Calculated properties

HF-mediated Ga–Sb bond scission in the GaSb model cluster GaCl2(H2O)-SbH2 in water, 3 additional explicit water molecules, 1 M etchant, pathway in which the metal first binds the incoming group by ωB97M-V/SMD//B3LYP-D4 (remark: this method missed its lab check; the metal has fewer neighbors than in many solids, so may react far more easily than its film; the metal may hold too few waters; ωB97M-V's barriers on metals are below measured ones) → ΔG‡ at 25 °C (maximum rise in G from the reactants or any prior minimum) 78.3 kJ/mol, common logarithm of the transition-state theory (TST) rate per bond per second in 1 molar etchant at 25 °C -0.9
Si-N hydrolysis in Si(NH2)2(OH)-NHSiH3 (SiN cluster model, aqueous, ethylenediamine-assisted), associative alternative to the lowest reaction path identified, at 1 M etchant with 3 more explicit waters by PBE0-D3(BJ)/SMD//B3LYP-D4 (remark: this method missed its lab check; ωB97M-V's Si-N barriers are far below those from measured etch rates) → ΔG‡ at 25 °C (maximum rise in G from the reactants or any prior minimum) 54.7 kJ/mol
the aqueous cleavage of the Ta-O bond of TaO(OH)2-OTaO(OH)2 (a cluster model of Ta2O5) by HCl, 3 further explicit waters, etchant at 1 mol/L, its parts already together, an alternative to the lowest path found, a path on which the metal first binds the new group by PBE0-D3(BJ)/SMD//B3LYP-D4 (remark: this method missed its lab check; rough, as a constrained structure stands in for a saddle; the metal has fewer neighbors than in many solids, so may react far more easily than its film; the metal may hold too few waters; ωB97M-V's barriers on metals are below measured ones; forms with a further bridge, which can be much lower, were left out) → ΔG‡ at 25 °C (maximum rise in G from the reactants or any prior minimum) 42.1 kJ/mol
hydrolysis of the Ge-Ge bond in Ge(GeH3)(OH)2-GeH3 (a cluster model of germanium) in aqueous solution, extra explicit H2O: 3, medium: pure water, mechanism: direct with no adduct, not the lowest path found by ωB97M-V/SMD//B3LYP-D4 (remark: this method missed its lab check; ωB97M-V's barriers for Ge and SiGe are far above those from measured etch rates) → ΔG‡ at 25 °C (maximum rise in G from the reactants or any prior minimum) 137.7 kJ/mol